Simulation summary

r2SCAN+rVV10 with HSE06 band edges predicts that a GaSe/MoSe2 heterobilayer has an electron barrier from the lower sheet into the upper of 0.465 eV.
r2SCAN+rVV10 with HSE06 band edges predicts that a SnSe2/HfSSe heterobilayer has an electron barrier from the lower sheet into the upper of -0.274 eV.